With HISS + transition-state theory with r2SCAN prefactors, we obtain for amorphous indium zinc oxide (In:Zn = 5:1 in atomic ratio) with interstitial hydrogen (site mean) (remark: a learned potential made the glass; not checked against measurements; in r2SCAN it would probably ionise first at most sites; a larger cell would probably lower r2SCAN's barrier at some sites) a log10 of the lowest-barrier hop's rate per second (charge -1, H moves among the metals, at 100 °C) of 0.7.

With HISS + transition-state theory with r2SCAN prefactors, we obtain for interstitial H in amorphous In-W oxide (In:W = 5:1) (mean over sites) (remark: a learned potential made the glass; not checked against measurements) a log10 of the lowest-barrier hop's rate per second (charge +1, the proton moves to another O, at 100 °C) of 2.3.

With DD-PBE0 + transition-state theory with r2SCAN prefactors, we obtain for fluorine substituting for oxygen in amorphous indium gallium zinc oxide (In:Ga:Zn = 3:2:1) (site mean) (remark: a learned potential made the glass; not checked against measurements; a lower hop is often missed; one hop doesn't show how mobile it is) a log10 of the lowest-barrier hop's rate per second (charge +1, F moves to another place, at 100 °C) of -7.2, a log10 of the lowest-barrier hop's rate per second (charge +1, F moves to another place, at 250 °C) of -1.4 and a log10 of the lowest-barrier hop's rate per second (charge +1, F moves to another place, at 400 °C) of 1.8.

Calculations on an interstitially incorporated O₂ molecule in amorphous indium-gallium oxide (In:Ga molar ratio of 1:2) (average over sites adjacent to voids) with HISS + transition-state theory with r2SCAN prefactors (remark: a learned potential made the glass; not checked against measurements; it may sooner change its charge at most sites; a lower hop is often missed; one hop doesn't show how mobile it is) yield a log10 of the lowest-barrier hop's rate per second (charge 0, O2 moves to another place, at 100 °C) of -10.4, a log10 of the lowest-barrier hop's rate per second (charge 0, O2 moves to another place, at 250 °C) of -3.9 and a log10 of the lowest-barrier hop's rate per second (charge 0, O2 moves to another place, at 400 °C) of -0.3.

Calculations on F_i defect in amorphous In-Ga-Zn oxide, cation ratio In:Ga:Zn = 2:2:1 (site mean) with r2SCAN + transition-state theory (remark: a learned potential made the glass; not checked against measurements; a lower hop is often missed; one hop doesn't show how mobile it is) yield a log10 of the lowest-barrier hop's rate per second (charge -1, F moves to another place, at 100 °C) of 1.2, a log10 of the lowest-barrier hop's rate per second (charge -1, F moves to another place, at 250 °C) of 4.5 and a log10 of the lowest-barrier hop's rate per second (charge -1, F moves to another place, at 400 °C) of 6.3.